{"compound": "Ag2Au2Al", "space_group": "Cmc2_1", "method": "r²SCAN", "volume-normalized absorption cross section of a small nanosphere in water (400–700 nm) [μm²/μm³]": 22, "volume-normalized absorption cross section of a small nanosphere in water (700–1350 nm) [μm²/μm³]": 3.0}
{"compound": "LaYCu2Ge2", "space_group": "P-3m1", "method": "r²SCAN", "volume-normalized absorption cross section of a small nanosphere in water (400–700 nm) [μm²/μm³]": 18, "volume-normalized absorption cross section of a small nanosphere in water (700–1350 nm) [μm²/μm³]": 4.3}
{"compound": "ordered Ba0.5Ca0.5Zn5", "space_group": "Pmmm", "method": "r²SCAN", "volume-normalized absorption cross section of a small nanosphere in water (400–700 nm) [μm²/μm³]": 12, "volume-normalized absorption cross section of a small nanosphere in water (700–1350 nm) [μm²/μm³]": 4.6}
{"compound": "La2AgAu3Si4", "space_group": "P-4m2", "method": "r²SCAN", "volume-normalized absorption cross section of a small nanosphere in water (400–700 nm) [μm²/μm³]": 14, "volume-normalized absorption cross section of a small nanosphere in water (700–1350 nm) [μm²/μm³]": 6.6}
{"compound": "La4RuAu3", "space_group": "Pm", "method": "r²SCAN", "volume-normalized absorption cross section of a small nanosphere in water (400–700 nm) [μm²/μm³]": 20, "volume-normalized absorption cross section of a small nanosphere in water (700–1350 nm) [μm²/μm³]": 5.8}
{"compound": "Ag3Au4Al2", "space_group": "C2/m", "method": "r²SCAN", "volume-normalized absorption cross section of a small nanosphere in water (400–700 nm) [μm²/μm³]": 20, "volume-normalized absorption cross section of a small nanosphere in water (700–1350 nm) [μm²/μm³]": 3.0}
{"compound": "ZnGa6Al12", "space_group": "R-3", "method": "r²SCAN", "volume-normalized absorption cross section of a small nanosphere in water (400–700 nm) [μm²/μm³]": 3.4, "volume-normalized absorption cross section of a small nanosphere in water (700–1350 nm) [μm²/μm³]": 1.0}
{"compound": "Mg3Rh4As", "space_group": "I4/mmm", "method": "r²SCAN", "volume-normalized absorption cross section of a small nanosphere in water (400–700 nm) [μm²/μm³]": 16, "volume-normalized absorption cross section of a small nanosphere in water (700–1350 nm) [μm²/μm³]": 5.1}
{"compound": "Ag8Zn4In", "space_group": "C2/m", "method": "r²SCAN", "volume-normalized absorption cross section of a small nanosphere in water (400–700 nm) [μm²/μm³]": 17, "volume-normalized absorption cross section of a small nanosphere in water (700–1350 nm) [μm²/μm³]": 1.8}
{"compound": "Ag2Ga7", "space_group": "P-31m", "method": "r²SCAN", "volume-normalized absorption cross section of a small nanosphere in water (400–700 nm) [μm²/μm³]": 5.0, "volume-normalized absorption cross section of a small nanosphere in water (700–1350 nm) [μm²/μm³]": 1.3}
{"compound": "YPt10Bi", "space_group": "Pmmm", "method": "r²SCAN", "volume-normalized absorption cross section of a small nanosphere in water (400–700 nm) [μm²/μm³]": 14, "volume-normalized absorption cross section of a small nanosphere in water (700–1350 nm) [μm²/μm³]": 3.7}
{"compound": "Y3RhIn2Al3", "space_group": "P-62m", "method": "r²SCAN", "volume-normalized absorption cross section of a small nanosphere in water (400–700 nm) [μm²/μm³]": 14, "volume-normalized absorption cross section of a small nanosphere in water (700–1350 nm) [μm²/μm³]": 5.8}
{"compound": "NbSi", "space_group": "Cmcm", "method": "r²SCAN", "volume-normalized absorption cross section of a small nanosphere in water (400–700 nm) [μm²/μm³]": 14, "volume-normalized absorption cross section of a small nanosphere in water (700–1350 nm) [μm²/μm³]": 5.5}
{"compound": "ZrPdCu", "space_group": "I4mm", "method": "r²SCAN", "volume-normalized absorption cross section of a small nanosphere in water (400–700 nm) [μm²/μm³]": 11, "volume-normalized absorption cross section of a small nanosphere in water (700–1350 nm) [μm²/μm³]": 5.8}
{"compound": "Ca2CuGe3", "space_group": "Fmmm", "method": "r²SCAN", "volume-normalized absorption cross section of a small nanosphere in water (400–700 nm) [μm²/μm³]": 10, "volume-normalized absorption cross section of a small nanosphere in water (700–1350 nm) [μm²/μm³]": 5.6}
{"compound": "Ni2RuCu", "space_group": "P4/mmm", "method": "r²SCAN", "volume-normalized absorption cross section of a small nanosphere in water (400–700 nm) [μm²/μm³]": 10, "volume-normalized absorption cross section of a small nanosphere in water (700–1350 nm) [μm²/μm³]": 2.3}
{"compound": "Mn2AlB2", "space_group": "P4/mbm", "method": "r²SCAN", "volume-normalized absorption cross section of a small nanosphere in water (400–700 nm) [μm²/μm³]": 13, "volume-normalized absorption cross section of a small nanosphere in water (700–1350 nm) [μm²/μm³]": 3.9}
{"compound": "TbPt2In", "space_group": "P6_3/mmc", "method": "r²SCAN", "volume-normalized absorption cross section of a small nanosphere in water (400–700 nm) [μm²/μm³]": 22, "volume-normalized absorption cross section of a small nanosphere in water (700–1350 nm) [μm²/μm³]": 5.6}
{"compound": "BaMgCu", "space_group": "P-62m", "method": "r²SCAN", "volume-normalized absorption cross section of a small nanosphere in water (400–700 nm) [μm²/μm³]": 32, "volume-normalized absorption cross section of a small nanosphere in water (700–1350 nm) [μm²/μm³]": 6.2}
{"compound": "Sc6BiSb2Te3", "space_group": "C2/m", "method": "r2SCAN+rVV10", "volume-normalized absorption cross section of a small nanosphere in water (400–700 nm) [μm²/μm³]": 13, "volume-normalized absorption cross section of a small nanosphere in water (700–1350 nm) [μm²/μm³]": 11}
{"compound": "CoPd3", "space_group": "Pm-3m", "method": "r²SCAN", "volume-normalized absorption cross section of a small nanosphere in water (400–700 nm) [μm²/μm³]": 14, "volume-normalized absorption cross section of a small nanosphere in water (700–1350 nm) [μm²/μm³]": 3.6}
{"compound": "Y5Ru4In", "space_group": "P4/mmm", "method": "r²SCAN", "volume-normalized absorption cross section of a small nanosphere in water (400–700 nm) [μm²/μm³]": 18, "volume-normalized absorption cross section of a small nanosphere in water (700–1350 nm) [μm²/μm³]": 7.6}
{"compound": "La3Y2ScTe6", "space_group": "C2/m", "method": "r2SCAN+rVV10", "volume-normalized absorption cross section of a small nanosphere in water (400–700 nm) [μm²/μm³]": 21, "volume-normalized absorption cross section of a small nanosphere in water (700–1350 nm) [μm²/μm³]": 21}
{"compound": "ScZr3", "space_group": "P6_3/mmc", "method": "r²SCAN", "volume-normalized absorption cross section of a small nanosphere in water (400–700 nm) [μm²/μm³]": 12, "volume-normalized absorption cross section of a small nanosphere in water (700–1350 nm) [μm²/μm³]": 4.3}